Computed values

r2SCAN+rVV10//PBE0-D3(BJ) run on gas-phase reaction Al(CH3O)Cl2 → AlHCl2 + HCHO (remark: the same calculation in ωB97M-V missed its lab check on main-group barriers; the saddle lies below the separated products) finished: activation enthalpy at 298 K (one step) = 173.1 kJ/mol
r2SCAN-D4//ωB97X-D3(BJ) run on gas-phase protolysis Ir(C2H4)2Cp + N2H4 → Ir(NH2NH)(C2H4)2 + CpH (remark: the same calculation in ωB97M-V missed its lab check on activation energies; the saddle lies below the separated products) finished: activation enthalpy at 298 K (from separated reactants, singlet path) = 101.4 kJ/mol
PBE0-D3(BJ) run on gas-phase reaction SiHMe(OEt)2 → SiH2Me(OEt) + MeCHO (remark: not checked against measurements) finished: activation enthalpy at 298 K (one step) = 264.1 kJ/mol, activation entropy at 298 K and 1 bar (one step) = -11 J/(mol K)
r2SCAN-D4//ωB97X-D3(BJ) run on gas-phase abstraction CuCl + H → Cu + HCl (remark: the same calculation in ωB97M-V missed its lab check on activation energies; the saddle lies below the separated products) finished: activation enthalpy at 298 K (from separated reactants, doublet path) = -76.4 kJ/mol
PW6B95-D3(BJ)//ωB97X-D3(BJ) run on vapor-phase ligand metathesis of MoO2I2 with Al(CH3)3 giving MoO2(CH3)I and Al(CH3)2I (remark: not checked against measurements; the saddle lies below the separated products) finished: activation enthalpy at 298 K (from separated reactants, singlet path) = -45.5 kJ/mol
CCSD(T)//PBE0-D3(BJ) run on gas-phase reaction ZrCl3(OMe) → ZrHCl3 + HCHO (remark: not checked against measurements; the saddle lies below the separated products) finished: activation enthalpy at 298 K (one step) = 250.2 kJ/mol
ωB97M(2)//PBE0-D3(BJ) run on gas-phase reaction GeMe3(NHMe) → GeHMe3 + HN=CH2 (remark: not checked against measurements) finished: activation enthalpy at 298 K (one step) = 321.2 kJ/mol
r2SCAN-D4//PBE0-D3(BJ) run on the gas-phase reaction TaF5 + NH3 → TaF4(NH2) + HF (remark: not checked against measurements; the saddle lies below the separated products; the barrier from the reactants' complex may be much higher) finished: activation enthalpy at 298 K (one step, from separated reactants) = 45.3 kJ/mol
PBE0-D3(BJ)//ωB97X-D3(BJ) run on gas-phase protolysis CoCp2 + CH3OH → Co(CH3O)Cp + CpH (remark: the same calculation in ωB97M-V missed its lab check on activation energies; the saddle lies below the separated products) finished: activation enthalpy at 298 K (from separated reactants, quartet path) = 58.8 kJ/mol
ωB97M-V//PBE0-D3(BJ) run on gas-phase reaction Si(NHtBu)(OMe)3 → Si(NH2)(OMe)3 + Me2C=CH2 (remark: not checked against measurements) finished: activation enthalpy at 298 K (one step) = 297.5 kJ/mol, Gibbs energy of activation at 298 K and 1 bar (one step) = 295 kJ/mol, Gibbs energy of activation at 500 K and 1 bar (one step) = 293 kJ/mol, Gibbs energy of activation at 700 K and 1 bar (one step) = 292 kJ/mol
PBE0-D3(BJ) run on gas-phase reaction BH2(OSiMe3) → BH + SiMe3(OH) (remark: not checked against measurements; the saddle lies below the separated products) finished: activation enthalpy at 298 K (one step) = 451.4 kJ/mol, activation entropy at 298 K and 1 bar (one step) = 13 J/(mol K)
PW6B95-D3(BJ)//ωB97X-D3(BJ) run on vapor-phase ligand metathesis of Co(CH2CHCH2)(CO)3 with AlH3 giving CoH(CO)3 and AlH2(CH2CHCH2) (remark: not checked against measurements; the saddle lies below the separated products) finished: activation enthalpy at 298 K (from separated reactants, singlet path) = 26.5 kJ/mol
PW6B95-D3(BJ)//ωB97X-D3(BJ) run on vapor-phase ligand metathesis of SnCl4 with Zn(C2H5)2 giving Sn(C2H5)Cl3 and Zn(C2H5)Cl (remark: not checked against measurements) finished: activation enthalpy at 298 K (from separated reactants, singlet path) = 0.6 kJ/mol
optB88-vdW//PBE0-D3(BJ) run on gas-phase reaction Al(CH2CHCH2)(CH3)2 → AlH(CH3)2 + CH2CCH2 (remark: the same calculation in ωB97M-V missed its lab check on main-group barriers; a bond opens before this saddle, over an unknown barrier) finished: activation enthalpy at 298 K (one step) = 159.9 kJ/mol
r2SCAN-D4//ωB97X-D3(BJ) run on the gas-phase oxidative addition Pt(CH2CHCH2)2 + NH3 → PtH(CH2CHCH2)2(NH2) (remark: the same calculation in ωB97M-V missed its lab check on activation energies) finished: activation enthalpy at 298 K (from separated reactants, singlet path) = 153.6 kJ/mol
PBE0-D3(BJ) run on gas-phase reaction Si(OMe)3(OtBu) → Si(OH)(OMe)3 + Me2C=CH2 (remark: not checked against measurements) finished: activation enthalpy at 298 K (one step) = 220.1 kJ/mol, activation entropy at 298 K and 1 bar (one step) = 13 J/(mol K)
ωB97M(2)//PBE0-D3(BJ) run on gas-phase reaction SiH3(OSiH3) → SiH2 + SiH3(OH) (remark: not checked against measurements) finished: activation enthalpy at 298 K (one step) = 340.9 kJ/mol
ωB97M-V run on gas-phase reaction TaI5 + NH3 → TaI4(NH2) + HI (remark: not checked against measurements; the barrier from the reactants' complex may be much higher) finished: activation enthalpy at 298 K (one step, from separated reactants) = 27.6 kJ/mol, Gibbs energy of activation at 298 K and 1 bar (one step, from separated reactants) = 73 kJ/mol, Gibbs energy of activation at 500 K and 1 bar (one step, from separated reactants) = 105 kJ/mol, Gibbs energy of activation at 700 K and 1 bar (one step, from separated reactants) = 136 kJ/mol, activation entropy at 298 K and 1 bar (one step, from separated reactants) = -152 J/(mol K)
ωB97M-V//PBE0-D3(BJ) run on gas-phase reaction Ge(NEt2)4 → GeH(NEt2)3 + EtN=CHMe (remark: not checked against measurements) finished: activation enthalpy at 298 K (one step) = 292.8 kJ/mol, Gibbs energy of activation at 298 K and 1 bar (one step) = 294 kJ/mol, Gibbs energy of activation at 500 K and 1 bar (one step) = 295 kJ/mol, Gibbs energy of activation at 700 K and 1 bar (one step) = 295 kJ/mol
r2SCAN-D4//PBE0-D3(BJ) run on gas-phase reaction MgMe2 + NH3 → MgMe(NH2) + CH4 (remark: not checked against measurements; the barrier from the reactants' complex may be much higher) finished: activation enthalpy at 298 K (one step, from separated reactants) = -6.8 kJ/mol
PBE0-D3(BJ) run on the gas-phase reaction Ir(acac)3 → Ir(acac)2(CH3) + CH3C(O)CHCO, acac: acetylacetonate (remark: the same calculation in ωB97M-V missed its lab check on main-group barriers; a bond opens before this saddle, over an unknown barrier) finished: activation enthalpy at 298 K (one step) = 364.6 kJ/mol, activation entropy at 298 K and 1 bar (one step) = 22 J/(mol K)
CCSD(T)//ωB97X-D3(BJ) run on gas-phase conversion of HfCl4 to Hf(SiHCl2)Cl3 via silylation by SiH2Cl2 with release of HCl (remark: not checked against measurements; its basis overbinds saddles with such heavy atoms, so the barrier is probably too low) finished: activation enthalpy at 298 K (from separated reactants, singlet path) = 197.1 kJ/mol
PBE0-D3(BJ) run on gas-phase reaction MoOF4 + H2 → Mo(O)HF3 + HF (remark: not checked against measurements) finished: activation enthalpy at 298 K (one step, from separated reactants) = 155.4 kJ/mol, activation entropy at 298 K and 1 bar (one step, from separated reactants) = -111 J/(mol K)
ωB97M-V//ωB97X-D3(BJ) run on gas-phase conversion of ZrCl4 to ZrCl3I via protonolysis by HI with release of HCl (remark: this method missed its lab check on activation energies) finished: activation enthalpy at 298 K (from separated reactants, singlet path) = 39.5 kJ/mol